Calculated properties

According to r2SCAN+rVV10, praseodymium phosphide [Fm-3m] has an unscreened free-electron (Drude) plasma energy of 1.79 eV, a lowest plasmon energy ħω_pl of 10.65 eV, a total solar absorptance of an opaque surface of 64 %, a visible transmittance T_vis at a film thickness of 10 nm of 45 % and an average interband contribution to Im(ε) in the 800–2500 nm range of 12.

According to r²SCAN, YWN2 (yttrium tungsten nitride) [Pnma] has an unscreened free-electron (Drude) plasma energy of 1.82 eV, a lowest bare plasma energy over all polarisations of 1.48 eV, a lowest plasmon energy ħω_pl of 14.76 eV, a total solar absorptance of an opaque surface of 62 %, a visible transmittance T_vis at a film thickness of 10 nm of 43 % and a hyperbolic window width of 0.00 eV.

At the r²SCAN level, the Mg-Ti-Pd-Au compound MgTiPdAu [F-43m] shows an unscreened free-electron (Drude) plasma energy of 4.86 eV, a lowest plasmon energy ħω_pl of 10.43 eV, a plasmonic figure of merit −ε′/ε″ at 633 nm of 0.06, a total solar absorptance of an opaque surface of 42 %, a visible transmittance T_vis at a film thickness of 10 nm of 35 % and an average interband contribution to Im(ε) in the 800–2500 nm range of 25.

According to r²SCAN, the Ca-Rh-Cu compound Ca2RhCu3 [R-3m] has an unscreened free-electron (Drude) plasma energy of 4.07 eV, a lowest plasmon energy ħω_pl of 9.91 eV, a plasmonic figure of merit −ε′/ε″ at 633 nm of 0.37, a total solar absorptance of an opaque surface of 37 %, a visible transmittance T_vis at a film thickness of 10 nm of 24 % and a hyperbolic window width of 0.00 eV.

According to r²SCAN, SrYS2 (strontium yttrium sulfide) [P4/mmm] has an unscreened free-electron (Drude) plasma energy of 4.68 eV, a lowest bare plasma energy over all polarisations of 4.47 eV, a lowest plasmon energy ħω_pl of 2.16 eV, a transparency bandwidth above the plasmon resonance of 1.77 eV, a plasmonic figure of merit −ε′/ε″ at 633 nm of 0.68 and a total solar absorptance of an opaque surface of 47 %.

At the r²SCAN level, Ni8As (nickel arsenide) [I4/mmm] shows an unscreened free-electron (Drude) plasma energy of 4.46 eV, a lowest plasmon energy ħω_pl of 17.15 eV, a plasmonic figure of merit −ε′/ε″ at 633 nm of 0.56, a total solar absorptance of an opaque surface of 30 %, a visible transmittance T_vis at a film thickness of 10 nm of 21 % and a hyperbolic window width of 0.00 eV.

At the r²SCAN level, MgFe2Rh3 [P4/mmm] shows an unscreened free-electron (Drude) plasma energy of 4.55 eV, a lowest bare plasma energy over all polarisations of 3.66 eV, a total solar absorptance of an opaque surface of 42 %, a visible transmittance T_vis at a film thickness of 10 nm of 13 %, a hyperbolic window width of 0.00 eV and an average interband contribution to Im(ε) in the 800–2500 nm range of 23.

At the r²SCAN level, the Ti-Rh-In compound Ti4RhIn3 [P4/mmm] shows an unscreened free-electron (Drude) plasma energy of 2.95 eV, a lowest bare plasma energy over all polarisations of 1.60 eV, a lowest plasmon energy ħω_pl of 13.32 eV, a total solar absorptance of an opaque surface of 45 %, a visible transmittance T_vis at a film thickness of 10 nm of 25 % and a hyperbolic window width of 0.00 eV.